Ru(C5H7O2)(CO) adsorbed on ruthenium (10-11), acac: acetylacetonate by rev-vdW-DF2 -> Ru-C bond length within the adsorbate 1.95 Å
a-InGaZnO (In:Ga:Zn = 1:1:2), O atom (bonded to 1 In and 2 Ga; 2.79 Å from the defect) at an O vacancy (charge 0; the missing O was bonded to 1 In, 1 Ga and 2 Zn; nearest metals Ga at 1.7 Å, Zn at 1.7 Å, In at 1.8 Å, Zn at 2.3 Å and In at 3.4 Å) by LAK on r²SCAN geometries (remark: such values missed their lab check; a learned potential made the glass; the sign means little, as η is near 1) -> quadrupole coupling C_Q of ¹⁷O -4.57 MHz
the reaction Ir(EtCp)(CO)2* → Ir(cyclo[C(CHCH3)CHCHCHCH])(CO)2* + H* on Ir(111) by r²SCAN+rVV10//rev-vdW-DF2 (remark: this method puts whole depositions too far uphill) -> reaction energy (each species adsorbed separately) -0.85 eV
pristine (0001) facet of hexagonal-phase La2O3, C atom (in C2H6N; bonded to 3 H and N, and to La of the surface; C-N 1.45 Å, C-surface La 3.11 Å) of the adsorbed product of the step Hf(NMe2)4 → Hf(NMe2)3* + NMe2*, coverage 0.83 × 10¹⁴ cm⁻² by HSE06 ΔSCF on r²SCAN+rVV10 geometries (remark: not checked against measurements; the product may have lower forms; a little less sure, as it converged slowly) -> core-level C 1s binding-energy shift (relative to C bonded to 3 H and N in gaseous Hf(NMe2)4) -0.63 eV
the aqueous cleavage of the Si-Si bond of Si(OSiH3)(SiH3)2-SiH3 (a cluster model of silicon under its native oxide) by OH⁻, 3 further explicit waters, etchant at 1 mol/L, associative path by LC-ωPBE-D3(BJ)/SMD//B3LYP-D4 (remark: this method missed its lab check; in ωB97M-V/SMD it lies below a neighboring minimum, so is no barrier from that side) -> Gibbs energy of the first transition state relative to the separated reactants (Si-O forms and H transfer, 25 °C) 35.6 kJ/mol, Gibbs energy of the third transition state relative to the separated reactants (H transfer, 25 °C) 23.9 kJ/mol
diamond cubic silicon in Fd-3m, no. 227, interstitial Si (Si_i), charge -1, spin 1/2, about C2v symmetry, nucleus: Si with 4 Si at 2.35 to 2.37 Å, 5.25 Å from the atom with the most spin, mean of 4 alike by DD-PBE0 on HSE06 geometries (remark: probably depends on the cell's size; sensitive to the k-mesh) -> net spin on the atom (in its Voronoi cell) 0.016 electrons
amorphous SiO2 surface with an OH density of 4.1 nm⁻², (1-ethyl-1,4-cyclohexadiene)(ethylbenzene)ruthenium adsorbed on a full inhibitor layer of bis(dimethylamino)dimethylsilane (bound by SiMe2(NMe2)2 + H* → SiC4H12N* + C2H7N; 2.1 per nm²), supercell area of 1.45 nm² by transition-state theory on rev-vdW-DF2//r²SCAN+rVV10 (remark: not checked against measurements; one patch of a glass that a learned potential made; the slab has a lower form; with estimated vibrations) -> Arrhenius activation energy of molecular desorption (250 °C) 0.68 eV, log10 of the rate constant of molecular desorption in s⁻¹ (150 °C) 11.0, log10 of the rate constant of molecular desorption in s⁻¹ (250 °C) 12.6
clean strained Si(001)-(2×1), ε∥ = +3.0%, reaction As (second layer) + Si (top layer) → As (top layer) + Si (second layer) (direct exchange between the top two layers; the two bonded atoms swap places directly, with no adatom or vacancy to help), surface supercell of 2.51 nm² by transition-state theory on HSE06-D3(BJ)//r²SCAN+rVV10 (remark: not checked against measurements; a bare dimer is flat rather than buckled in some state; a higher saddle may lie on the way; a structure isn't fully relaxed; its electronic state is in doubt; on this stretched face a flat dimer may be lower) -> log10 of the rate constant of crossing the barrier in s⁻¹ (400 °C) 2.3, log10 of the rate constant of crossing the barrier in s⁻¹ (600 °C) 4.8, log10 of the rate constant of crossing the barrier in s⁻¹ (800 °C) 6.3, log10 of the rate constant of crossing the barrier in s⁻¹ (1000 °C) 7.4
wurtzite GaN in P63mc, P on N's site next to a vacancy of N, charge -1 by DFT (r2SCAN) (remark: such values missed their lab check) -> initial-state N 1s binding-energy shift from the perfect crystal (mean over 4 atoms 2.9 Å from the defect's centre) -0.59 eV, initial-state N 1s binding-energy shift from the perfect crystal (mean over 2 atoms 3.4 Å from the defect's centre) -0.20 eV, initial-state N 1s binding-energy shift from the perfect crystal (one atom 4.1 Å from the defect's centre) -0.72 eV, initial-state N 1s binding-energy shift from the perfect crystal (mean over 2 atoms 4.2 Å from the defect's centre) -0.53 eV, initial-state N 1s binding-energy shift from the perfect crystal (mean over 2 atoms 4.4 Å from the defect's centre) -0.27 eV
monoclinic HfO2 in P21/c, In on Hf's site next to a vacancy of O, charge 0, spin 1/2, on the O site with 3 Hf at a mean 2.08 Å, about C1 symmetry, nucleus: Hf with 6 O at 1.99 to 2.22 Å, 3.26 Å from the atom with the most spin by PBEsol on HSE06 geometries (remark: this charge is never the stable one; the isotropic part lacks core polarization) -> isotropic ¹⁷⁷Hf hyperfine coupling a 61.5 MHz, axial ¹⁷⁷Hf hyperfine coupling b (A∥ = a + 2b) 5.23 MHz
one Sc atom on defect-free freestanding single-layer 1H-TaS2 by RPBE on rev-vdW-DF2 geometries (remark: the same calculation in r2SCAN+rVV10 missed its lab check) -> binding energy (at its deepest site, against the free atom, positive if bound) 5.66 eV, energy relative to the free atom (at the transition state for passing through) -1.57 eV
gaseous Ga(OEt)2⁺, cation of: diethoxogallium by ωB97M-V//ωB97X-D3(BJ) -> ground-state spin multiplicity 1
a-SiOCN (11 at.% H, Si40O40N18C10H14 supercell), reaction Si-O + HF → Si-F + H-O of one molecule with one Si-O bond, attack on one representative Si center with 2 O, 1 N and 1 C neighbors, breaking its 1.66 Å bond to the O that bridges 2 Si at 120° by transition-state theory on r²SCAN+rVV10 (remark: not checked against measurements; the glass is a bond-switching model; may be several orders of magnitude too high; the attacked bond doesn't fully break; no tunnelling or back reaction) -> log10 of the rate constant in s⁻¹ (once the molecule is beside the bond, 25 °C) -15.8, log10 of the rate per bond in s⁻¹ (in equilibrium with the gas at 1 bar, 25 °C) -15.8
single Rh adatom on the mixed Rh/Si-terminated B20-RhSi(100) surface, ideal surface with the energetically preferred termination by r²SCAN + transition-state theory with r²SCAN vibrations (remark: this method missed its lab check on pure metals' adatoms; a lower path may exist) -> log10 of the defect's own diffusion coefficient in cm²/s at 300 °C (along the slower of two perpendicular surface axes) -16.0, log10 of the surface mass-transport diffusivity δD in cm³/s at 100 °C (along the slower of two perpendicular surface axes, stoichiometric crystal) -47.7, log10 of the surface mass-transport diffusivity δD in cm³/s at 300 °C (along the slower of two perpendicular surface axes, stoichiometric crystal) -34.6, log10 of the surface mass-transport diffusivity δD in cm³/s at 400 °C (along the slower of two perpendicular surface axes, stoichiometric crystal) -31.0
Al_i in amorphous W50Si20N30, relaxation started from the biggest holes in the network, averaged over sites by DFT (r2SCAN) (remark: this method missed its lab check; a learned potential made the glass; the glass settled further at some sites; single hops understate the barrier to diffusion) -> barrier of the easiest single hop 1.40 eV, solution energy at the easiest hop's saddle (against bulk Al) 1.17 eV
wurtzite AlN in P63mc, interstitial H next to interstitial H, charge -1, spin 1/2, about C3v symmetry by DD-PBE0 on HSE06 geometries (remark: this charge is never the stable one) -> net spin on all the Al atoms 0.06 electrons, net spin on all the H atoms 0.51 electrons, net spin on all the N atoms 0.42 electrons
NH2/NH-terminated β-Si3N4(0001) (6.0 NH2/nm², 6.0 NH/nm²), etch step (*N)2(*NH)Ge(NH2) + HF(g) → (*N)2(*NH)GeF + NH3(g) (HF replacing NH2; Ge in place of the reacting Si atom), in-plane cell area of 1.50 nm² by r²SCAN+rVV10 (remark: the saddle covers only a later part of the step) -> change in the cell's outward dipole (at the transition state, from the surface before the step) -0.03 e Å
amorphous In-Zn-O with In:Zn = 1:1, In atom (bonded to 6 O at 2.12 to 2.62 Å), pristine, quenched model 3 by HSE06 on r²SCAN geometries (remark: such values missed their lab check, which had only other elements; a learned potential made the glass) -> quadrupole coupling C_Q of ¹¹⁵In -235 MHz
regular network Ga-O bond near the interface of a-InGaZn4O7 with an a-HfO2 overlayer, 2.1 Å into the amorphous InGaZn4O7 from interface 1, total charge 0, reaction: Ga-O + H2 → Ga-H + H-O by r²SCAN+rVV10 + transition-state theory with a kT/h prefactor (remark: one path at one site in one model; not checked against measurements) -> log10 of the zero-point-corrected forward rate per second (at 125 °C) 10.5, log10 of the zero-point-corrected forward rate per second (at 400 °C) 11.7
SiC (4H polytype, (0001) surface, each top Si singly H-terminated), etch step (*C)3SiH + OH(g) → (*C)3Si• + H2O(g) (OH• taking H), in-plane cell area of 0.98 nm² by rev-vdW-DF2//r²SCAN+rVV10 (remark: not checked against measurements; on the hexagonally stacked one of this polytype's two terraces) -> reaction energy (from the separated reactants to the separated products) -1.49 eV, reaction energy (from the separated reactants to the adsorbed products, before desorption) -1.64 eV, desorption energy of the gaseous product 0.16 eV
gas-phase dissociation SiCl3(Me-amd)⁻ → SiCl2(Me-amd) + Cl⁻, Me-amd: N,N'-dimethylacetamidinato by ωB97M-V//ωB97X-D3(BJ) (remark: not checked against measurements) -> dissociation energy at 0 K 1.42 eV
amorphous In-Ga-Zn oxide (In:Ga:Zn = 5:1:3), O atom (neighbours Ga at 1.82 Å (which has 4 O), Ga at 1.87 Å (3 O), Zn at 2.04 Å (5 O); 3.13 Å from the defect) at an O vacancy (charge 0; the missing O was bonded to 1 Ga and 2 Zn; nearest metals Ga at 1.6 Å, Zn at 1.7 Å, Zn at 1.8 Å, In at 3.0 Å and Ga at 3.4 Å), 1 eV broadening, energy scale calibrated to ZnO's measured peak by LAK with a full core hole on r²SCAN geometries (remark: not checked against measurements; a learned potential made the glass) -> peak cross-section of the O K-edge absorption (1st of 2 peaks) 1.32 Mb, peak cross-section of the O K-edge absorption (2nd of 2 peaks) 0.51 Mb
amorphous In-Ga oxide (In:Ga = 3:1), In atom (bonded to 6 O at 2.06 to 2.28 Å), defect-free, quenched sample 2 by r²SCAN with semicore states (remark: such values missed their lab check, which had only other elements; a learned potential made the glass; the sign means little, as η is near 1) -> quadrupole coupling C_Q of ¹¹⁵In -243 MHz
polar orthorhombic (Pca21) Hf0.5Zr0.5O2 with Sb on 6.25% of the cation sites and compensating vacancies on 1.56% of the O sites, stress-free, one quasi-random Hf15Zr15Sb2O63 cell, single domain, axis 1 the long one and 3 along the polarization as counted from fluorite by DFT (PBEsol) (remark: not checked against measurements) -> piezoelectric constant e33 -1.27 C/m², piezoelectric constant e31 -1.51 C/m², piezoelectric constant e32 -1.48 C/m², piezoelectric constant e15 -0.28 C/m², piezoelectric constant e24 0.68 C/m²